DFT results

Formula	Symmetry	Method	Conduction-band effective mass [m_e]
sodium arsenide (Na3As)	P63/mmc	r2SCAN	0.11